First-principles data

- BaCu2As2 (I4/mmm, No. 139): r2SCAN DOS near E_F (about ±0.2 eV) 0.458 states/eV per atom
- AlB2-type ScB2: r2SCAN formation energy from the elements -0.92 eV atom⁻¹ [experimental value: formation enthalpy -307 kJ/mol, or -1.061 eV/atom (AlB2 type, solution calorimetry)]